{"compound": "Al2 C3 Zr5", "space_group": "No. 12", "system": "neutral Bᵢ, calculated in a cell of 30 atoms", "method": "PBEsol", "largest displacement of a host atom [Å]": 0.224}
{"compound": "Al3 Cu4", "space_group": "No. 166", "system": "(112̄0) face, 6.7 Å thick film", "method": "r2SCAN", "remark": "doubtful: it includes the strain energy of another functional's geometry", "E_surf [J m-2]": 1.29}
{"compound": "Ni1 Pd1 Si1", "space_group": "No. 38", "system": "(010) face, 22.5 Å thick film", "method": "r2SCAN", "remark": "doubtful: it includes the strain energy of another functional's geometry", "E_surf [J m-2]": 1.64}
{"compound": "FeTeS", "space_group": "P21/c", "system": "(010) surface, 11.8 Å film", "method": "PBE", "remark": "doubtful", "work function Φ [eV]": 4.81}
{"compound": "C1 Hf2 O1", "space_group": "No. 166", "system": "(101̄0) face, 3.7 Å thick film", "method": "PBE", "remark": "doubtful: it includes the strain energy of another functional's geometry", "E_surf [J m-2]": 2.36}
{"compound": "Co2NiSi6", "space_group": "P-3m1", "system": "As substituting for Si (next to 4 Co), 16.7% As", "method": "PBEsol", "average DOS within approximately ±0.4 eV of the Fermi level [states/eV per atom]": 0.214}
{"compound": "Ta", "space_group": "Im-3m", "system": "(110) surface, 13.9 Å film", "method": "WC", "average DOS within approximately ±0.2 eV of the Fermi level [states/eV per atom]": 1.272}
{"compound": "Sn2S3Se", "space_group": "Imm2", "system": "(110) surface, 10.5 Å film", "method": "PBE+D3(BJ)", "remark": "doubtful: it includes the strain energy of another functional's geometry", "E_surf [J m-2]": 0.49}
{"compound": "InGaAlAs3", "space_group": "P3m1", "system": "(11-20) surface, 6.2 Å film", "method": "PBEsol+D3", "CBM depth below vacuum [eV]": 4.76}
{"compound": "Te", "system": "(101̄1)-oriented slab, approximately 10 Å thick", "method": "PBEsol", "a [Å]": 4.323, "cell length b [Å]": 14.06, "⟨dNN⟩ [Å]": 2.887, "thickness between the outermost atoms [Å]": 6.058}
{"compound": "CsGaS₂-mC16", "space_group": "No. 15", "method": "HSE06", "calculated smallest valence-to-conduction band gap at the same k-point [eV]": 4.125}
{"compound": "SiGe3C4", "system": "sheet", "method": "GFN1-xTB (tight binding)", "remark": "doubtful: the cell and its end members may not have kept one structure", "mixing energy relative to isostructural SiC and GeC sheets [meV/atom]": -23.92}